Computed values

ωB97M-V/SMD//B3LYP-D4 run on aqueous cleavage of the Si-O bond of the silicon oxynitride cluster model Si(NH2)3-OSiH3 by OH⁻ with N(CH3)4⁺, with 3 extra water molecules treated explicitly, 1 mol L⁻¹ preassembled etchant, via an associative pathway (remark: this method missed its lab check) finished: Gibbs free energy of activation ΔG‡ at 25 °C for the greatest climb from the reactants or any previously reached minimum = 56.7 kJ mol⁻¹, lg(k/s⁻¹) per bond from Eyring theory at 25 °C and c(preassociated etchant) = 1 mol/L = 2.9
ωB97M-V/SMD//B3LYP-D4 run on oxidation of SiH(GeH3)2-GeH3 (cluster model of SiGe) at the Si-Ge bond by CH₃CO₃H in the presence of HF in water, extra explicit H2O: 3, etchant: 1 M and preassociated, oxidation: single-step (remark: this method missed its lab check; ωB97M-V's barriers for Ge and SiGe are far above those from measured etch rates) finished: Gibbs free energy of activation ΔG‡ at 25 °C for the greatest climb from the reactants or any previously reached minimum = 121.5 kJ mol⁻¹, lg(k/s⁻¹) per bond from Eyring theory at 25 °C and c(preassociated etchant) = 1 mol/L = -8.5
LC-ωPBE-D3(BJ)/SMD//B3LYP-D4 run on aqueous cleavage of the Ti-N bond of Ti(OOH)(OH)2-NHTi(OH)3 (a cluster model of titanium nitride in peroxide) by HF, 3 additional explicit waters, etchant concentration 1 mol/L, via initial coordination of the entering group to the metal (remark: this method missed its lab check; the metal has fewer neighbors than in many solids, so may react far more easily than its film; the metal may hold too few waters; ωB97M-V's barriers on metals are below measured ones; forms with a further bridge, which can be much lower, were left out) finished: Gibbs free energy of activation ΔG‡ at 25 °C for the greatest climb from the reactants or any previously reached minimum = 26.6 kJ mol⁻¹, log10 of the reaction rate per bond in 1/s from the Eyring equation at 25 °C with 1 M etchant = 8.1
PBE0-D3(BJ)/SMD//B3LYP-D4 run on cleavage of the Si–Ge bond by aqueous F⁻ in the Si(OH)F2-GeH3 cluster model of SiGe, microsolvated by 3 extra waters, 1 mol/L etchant, associative route, not the most favorable path found (remark: this method missed its lab check; ωB97M-V's barriers for Ge and SiGe are far above those from measured etch rates) finished: Gibbs free energy of activation ΔG‡ at 25 °C for the greatest climb from the reactants or any previously reached minimum = 55.9 kJ mol⁻¹
LC-ωPBE-D3(BJ)/SMD//B3LYP-D4 run on oxidation of the Si-Si bond of cluster-model SiGe, Si(OH)3-Si(SiH3)(GeH3)2, by the HO2⁻ ion in water, with 3 extra water molecules treated explicitly, 1 mol L⁻¹ etchant, oxidation via a multistep mechanism (remark: this method missed its lab check) finished: Gibbs free energy of activation ΔG‡ at 25 °C for the greatest climb from the reactants or any previously reached minimum = 60.6 kJ mol⁻¹, log10 of the reaction rate per bond in 1/s from the Eyring equation at 25 °C with 1 M etchant = 2.2
ωB97M-V/SMD//B3LYP-D4 run on H3PO4-assisted Si(OH)3-NHSiF3 + H2O reaction (aqueous Si–N cleavage, silicon nitride cluster model), microsolvated by 3 extra waters, 1 mol/L etchant, associative route, not the most favorable path found (remark: this method missed its lab check; ωB97M-V's Si-N barriers are far below those from measured etch rates) finished: Gibbs free energy of activation ΔG‡ at 25 °C for the greatest climb from the reactants or any previously reached minimum = 80.9 kJ mol⁻¹
ωB97M-V/C-PCM//B3LYP-D4 run on the aqueous oxidation of the Si-Sn bond of SiH3-SnH3 (a cluster model of SiGeSn) by HO2⁻, 3 further explicit waters, etchant at 1 mol/L, multistep oxidation (remark: this method missed its lab check) finished: Gibbs free energy of activation ΔG‡ at 25 °C for the greatest climb from the reactants or any previously reached minimum = 38.6 kJ mol⁻¹, log10 of the reaction rate per bond in 1/s from the Eyring equation at 25 °C with 1 M etchant = 6.0
ωB97M-V/SMD//B3LYP-D4 run on aqueous oxidation of the Si(OH)-Si back bond at a corner site of an H-capped Si10 cluster modelling silicon (111), by ClO⁻, microsolvated by 3 additional H2O, etchant at 1 M, multistep oxidative route, not the lowest identified (remark: this method missed its lab check; only the oxidant's O transfer was searched, and its Cl transfer may be much faster) finished: Gibbs free energy of activation ΔG‡ at 25 °C for the greatest climb from the reactants or any previously reached minimum = 54.7 kJ mol⁻¹
ωB97M-V/C-PCM//B3LYP-D4 run on wet-chemical oxidation of the Si-C bond in a SiOCH low-k dielectric (Si(OH)2F-CH3 cluster) by aqueous H2O2, microsolvated by 3 additional H2O, etchant at 1 M, multistep oxidative route, not the lowest identified (remark: this method missed its lab check; probably too high, as this functional overestimates saddles with a long O-O bond) finished: Gibbs free energy of activation ΔG‡ at 25 °C for the greatest climb from the reactants or any previously reached minimum = 163.2 kJ mol⁻¹
r2SCAN-D4/SMD//B3LYP-D4 run on aqueous-phase Si-H oxidation of SiF3-H by H2O2 with HCl, nonconcerted oxidation, 3 additional explicit H₂O, 1 M preformed etchant complex (remark: this method missed its lab check) finished: Gibbs free energy of activation ΔG‡ at 25 °C for the greatest climb from the reactants or any previously reached minimum = 44.8 kJ mol⁻¹, lg(k/s⁻¹) per bond from Eyring theory at 25 °C and c(preassociated etchant) = 1 mol/L = 5.0
ωB97M-V/C-PCM//B3LYP-D4 run on hydrolysis of the Ge-Ge bond in GeH2(GeH3)-GeH3 (a cluster model of germanium) in aqueous solution, 2 additional explicit water molecules, pure water, direct pathway without an adduct, not the lowest path found (remark: this method missed its lab check; rough, as a constrained structure stands in for a saddle; ωB97M-V's barriers for Ge and SiGe are far above those from measured etch rates) finished: Gibbs free energy of activation ΔG‡ at 25 °C for the greatest climb from the reactants or any previously reached minimum = 196.7 kJ mol⁻¹
r2SCAN-D4/SMD//B3LYP-D4 run on Ge–H bond scission by OH⁻(aq) in the SiGe model cluster Ge(GeH3)(SiH3)2–H, direct mechanism with no adduct intermediate, 3 additional explicit waters, etchant concentration 1 mol/L (remark: this method missed its lab check; ωB97M-V's barriers for Ge and SiGe are far above those from measured etch rates) finished: Gibbs free energy of activation ΔG‡ at 25 °C for the greatest climb from the reactants or any previously reached minimum = 121.1 kJ mol⁻¹, log10 of the reaction rate per bond in 1/s from the Eyring equation at 25 °C with 1 M etchant = -8.4
r2SCAN-D4/SMD//B3LYP-D4 run on aqueous cleavage of the Si-O bond of Si(OH)2-O in the ring Si(OH)2O(SiH2O) (a cluster model of strained SiO2) by HF2⁻ with NH4⁺, with 3 extra water molecules treated explicitly, 1 mol L⁻¹ preassembled etchant, via an associative pathway (remark: this method missed its lab check) finished: Gibbs free energy of activation ΔG‡ at 25 °C for the greatest climb from the reactants or any previously reached minimum = 17.2 kJ mol⁻¹, lg(k/s⁻¹) per bond from Eyring theory at 25 °C and c(preassociated etchant) = 1 mol/L = 9.8
LC-ωPBE-D3(BJ)/SMD//B3LYP-D4 run on aqueous Ge(OH)-OGeOH + HF + H3O⁺ reaction (Ge–O cleavage, GeO cluster model), 3 additional explicit water molecules, 1 M preassociated etchant, alternative associative pathway, not the lowest path found (remark: this method missed its lab check; rough, as a constrained structure stands in for a saddle) finished: Gibbs free energy of activation ΔG‡ at 25 °C for the greatest climb from the reactants or any previously reached minimum = 26.5 kJ mol⁻¹
DLPNO-CCSD(T)/CBS//B3LYP-D4 plus ωB97M-V/SMD solvation run on HF2⁻-induced splitting of SiF3-OSiH3 (SiO2 model cluster) at its Si–O bond under aqueous conditions, extra explicit H2O: 3, etchant: 1 M, path: second alternative to the lowest found, mechanism: associative (remark: this method missed its lab check; rough, as a constrained structure stands in for a saddle) finished: Gibbs free energy of activation ΔG‡ at 25 °C for the greatest climb from the reactants or any previously reached minimum = 38.9 kJ mol⁻¹
ωB97M-V/SMD//B3LYP-D4 run on oxidation of the Si–Ge bond in the SiGe cluster model SiH2(GeH3)-GeH3 by HO2⁻ in water, multistep oxidation, 1 extra explicit water, 1 M etchant (remark: this method missed its lab check; with so few waters the barrier may be far off; ωB97M-V's barriers for Ge and SiGe are far above those from measured etch rates) finished: Gibbs free energy of activation ΔG‡ at 25 °C for the greatest climb from the reactants or any previously reached minimum = 38.6 kJ mol⁻¹, log10 of the reaction rate per bond in 1/s from the Eyring equation at 25 °C with 1 M etchant = 6.0, per-bond log_10(k_TST/L mol⁻¹ s⁻¹) at 25 °C in the dilute limit = 6.0